Simulation summary

With harmonic transition-state theory on rev-vdW-DF2, we obtain for the decomposition of *CH3OH to *CH3 and *OH on PF3-modified Mo(110) (PF3 coverage 3.6 nm⁻²) (supercell area of 1.12 nm²) (remark: this method missed its lab check on clean surfaces' barriers; any barrier to entering the layer is left out) a base-10 logarithm of the reaction probability per incident gas molecule at 300 °C, if not blocked by the layer of -2.0. Calculations on the reaction CH3CH2OH* → CH3CH2O* + H* on Ru(0001) precovered with 1.9 (MeCp) per nm² (1.59 nm² cell) with rev-vdW-DF2 (remark: not checked against measurements) yield a reaction energy at infinite separation of the adsorbed species of -0.79 eV. Calculations on the reaction N2H4* → 2 NH2* on Rh(211) precovered with 1.7 (EtCp) per nm² (1.78 nm² cell) with harmonic transition-state theory on r²SCAN+rVV10//rev-vdW-DF2 (remark: the same calculation in rev-vdW-DF2 missed its lab check on clean surfaces' barriers; any barrier to entering the layer is left out; the slab's lower magnetic state isn't used) yield a base-10 logarithm of the reaction probability per incident gas molecule at 300 °C, if not blocked by the layer of 0.0. Calculations on IrCl(CO)3* ⟶ Ir(CO)3* + Cl* on a 7.6 nm⁻² I-precovered, Si-terminated IrSi(011) surface (b < a < c) (supercell area of 1.57 nm²) with harmonic transition-state theory on RPBE//rev-vdW-DF2 (remark: the saddle has no imaginary mode on a rigid slab; the layer rearranges into a higher form than its reference, and a lower one may exist; may be too fast, as any rise to the separated fragments isn't counted; the reactant is unbound in this method, so this means little) yield a log₁₀ of the forward rate constant k_f (s⁻¹) at 200 °C of -27.5, a log₁₀ of the forward rate constant k_f (s⁻¹) at 300 °C of -20.9 and a log₁₀ of the forward rate constant k_f (s⁻¹) at 400 °C of -16.3. With LDA, we obtain for a bilayer of HfSSe (S-Hf-Se from the bottom) in AbC AcB stacking (stacking order: bottom → top, anions: uppercase) (remark: not checked against measurements) a valence band edge referenced to the upper vacuum level of -5.772 eV and a conduction band edge with respect to the vacuum level above the slab of -5.359 eV. With PBEsol ΔSCF on HSE06 geometries, we obtain for a Hf atom (bonded to 6 O at 1.94 to 2.59 Å and 1 Si at 2.96 Å; 2.0 Å from the defect's centre; 1.3 Å into the orthorhombic Hf0.5Zr0.5O2 from the interface) at an O vacancy (charge 0; 0.4 Å into the orthorhombic Hf0.5Zr0.5O2 from the interface) in a stack of interface model of orthorhombic Hf0.5Zr0.5O2(100) on a-SiO2 (remark: atoms' shifts narrowly missed their lab check; one small model of the interface; the alloy is an ordered stand-in; the frozen core made Hf's shifts 21% too large in test molecules) a Hf 4f core-level binding energy shift, referenced to the mean line inside orthorhombic Hf0.5Zr0.5O2 without the defect of -0.29 eV, a Hf 4f initial-state shift relative to the mean line in orthorhombic-phase Hf0.5Zr0.5O2 without the defect of -0.26 eV and a total minus initial-state Hf 4f binding-energy shift, both referenced to the average inside orthorhombic Hf0.5Zr0.5O2 without the defect of -0.03 eV. With r²SCAN ΔSCF, we obtain for an O atom (neighbours Ga at 1.89 Å (which has 4 O), In at 2.16 Å (4 O), In at 2.19 Å (5 O), In at 2.44 Å (5 O); 2.53 Å from the defect) at an O vacancy holding one H (charge +1; as H on metal; the missing O was bonded to 3 In; nearest metals In at 2.1 Å, In at 2.2 Å, In at 2.6 Å, Ga at 2.7 Å and Ga at 3.2 Å) in a-In–Ga–Zn–O with cation ratio In:Ga:Zn = 2:1:3 (remark: not checked against measurements; a learned potential made the glass; without the cell's charged background, about 0.2 eV higher per unit of positive charge) an O 1s core-level shift (CLS) from the mean O binding energy in the pristine film of 0.21 eV. With DD-PBE0 on HSE06 geometries, we obtain for an O monovacancy complexed with Sc on the Hf site in ordered Hf0.5Zr0.5O2 (Pc) (polar orthorhombic phase, Hf and Zr in alternate (001) planes, charge 0, spin 1/2, on the O site with 2 Hf and 1 Zr at a mean 2.11 Å, about C1 symmetry, nucleus: Zr with 7 O at 2.04 to 2.28 Å, 3.54 Å from the atom with the most spin) (remark: the isotropic part is numerically unsure by about 3 MHz; the isotropic part lacks core polarization) an a_iso(⁹¹Zr) of -11.8 MHz.